Calculated properties

At the r²SCAN level, the (0001) face of hexagonal Al5C3N in P6_3/mmc shows a γ_surf of 1.00 J/m^2. At the r²SCAN level, the (100) surface of PtZnGe in Pnma shows a γ_surf of 0.71 J/m^2.